Formula	Space group	System	Theory	Remark	Result
reaction Ru(chd)(CO)2* → Ru(chd)(CO)* + CO* on Ru(10-11)	-	chd: 1,3-cyclohexadiene	harmonic transition-state theory on r2SCAN+rVV10//rev-vdW-DF2	the same calculation in rev-vdW-DF2 missed its lab check on barriers; an adsorbate's ring lies on the surface, and has nearly left its metal; no saddle was found on the path	log10 of the backward rate constant in s⁻¹ (300 °C, per site at unit coverages) 4.7
ordered Hf0.5Zr0.5O2	Pc, no. 7	(F_O + H_i) complex, O site, 1 Hf + 2 Zr neighbours at a mean 2.11 Å, net moment 1 μB at charge -1 and 0 μB at charge -2	r²SCAN	one charge is never the lowest (negative U); from an extrapolated curve; such values missed their lab check	relaxation energy (charge -2, from the geometry of charge -1) 1.97 eV
antipolar orthorhombic Pbca ZrO2 with cation fractions of 6.25% lanthanum and 3.12% tungsten	-	unstressed, disorder represented by a single Zr29La2WO64 quasirandom cell	r²SCAN	not checked against measurements	energy relative to the polar Pca21 phase -9.0 meV per formula unit
α-Al2O3	R-3c	Hf on Al's site next to Y on Al's site, charge 0, spin 1/2, about C3 symmetry, nucleus: O with 3 Al at 1.81 to 1.96 Å and 1 Y at 2.09 Å, 4.05 Å from the atom with the most spin, mean of 3 alike	r2SCAN on HSE06 geometries	in a test radical the isotropic part was over 25% off the all-electron value	isotropic ¹⁷O hyperfine coupling a -1.92 MHz; axial ¹⁷O hyperfine coupling b (A∥ = a + 2b) -0.84 MHz